## Al3Sc with 0.8% Ta substituted for Sc
GGA-PBE results
antiphase boundary energy on the cross-slip plane: 339 mJ/m²
change of the lattice constant by the solute: -0.112 %
site-exchange energy: 2.62 eV